DFT results

formula; space group; system; measured; method; remark; result
Ag2HfI2Cl4; P2/c; -; -; r2SCAN+rVV10; -; "shear modulus G 7 GPa; Young's modulus 17 GPa"
Zr13Nb3N16; Pm-3m; -; -; r2SCAN meta-GGA; -; "shear modulus G 138 GPa; Young's modulus 354 GPa"
Ca2Bi2O7; Pnma; -; -; r2SCAN meta-GGA; -; magnetization M 0.00 μB per atom
YCu3O4; Pm-3n; (110) surface; -; r2SCAN meta-GGA; -; "adsorption energy E_ads of H at the r2SCAN level -1.50 eV; adsorption energy E_ads of S at the r2SCAN level -0.13 eV; E_ads(H) − E_ads(S) (r2SCAN) -1.37 eV"
Na4CaWN4; Cm; (110) face; -; r2SCAN meta-GGA; -; surface formation energy 0.63 J/m^2
beta-GaS; P6_3/mmc; -; -; DD-r2SCANH with spin-orbit coupling; -; energy by which the lowest direct gap exceeds the band gap with the DD-r2SCANH functional 0.31 eV
LiAg3Ti2O6; C2/m; -; -; r2SCAN meta-GGA; -; E_f -2.07 eV atom⁻¹
NdMg3; Fm-3m; -; -; r2SCAN meta-GGA; 4f moments left out; magnetization M 0.00 μB per atom
LiPaO3; R-3; -; -; r2SCAN+rVV10; -; magnetization M 0.00 μB per atom
BaAu2Sn; P6_3/mmc; (0001) face; -; r2SCAN meta-GGA; perhaps lowered by a distortion; surface formation energy 0.71 J/m^2
Hg3AsS4Cl; P6_3mc; -; -; r2SCAN+rVV10; -; cell volume per atom 24.1 Å3/atom
LiCu3HfTeS3; R3m; -; -; HSE06 hybrid DFT; -; "calculated direct gap Eg^dir 2.69 eV; calculated band gap with SOC 2.41 eV; density ρ 5.22 g/cm³; decomposition energy ΔEd (compound minus competing phases) 85 meV atom⁻¹"
LiY2SbO6; P2_1/c; (11-2) face; -; r2SCAN meta-GGA; -; surface formation energy 1.31 J/m^2
Li2C2; Immm; -; -; r2SCAN meta-GGA; -; "energy separation to the next conduction band at the CBM 3.25 eV; smallest energy separation to the next band among states near the valence band maximum 0.81 eV; smallest principal effective mass of holes 0.94 m_e; hole effective mass in the heaviest direction 6.17 m_e; energy separation between the VBM and the opposite-spin valence band edge 0.00 eV; energy separation to the next band at the valence band maximum 1.75 eV"
As; P-3m1; -; "As (R-3m): cohesive energy 69 kcal/mol; As (grey, trigonal, R-3m): density 5.73 g/cm³ (298 K)"; r2SCAN+rVV10; -; "density ρ 4.93 g/cm³; E_coh 3.06 eV atom⁻¹; DOS at the Fermi level 0.107 per eV per atom"
Rh2Ir2Pt4P3; I4_1md; -; -; r2SCAN meta-GGA; -; "shear modulus G 77 GPa; Young's modulus 211 GPa"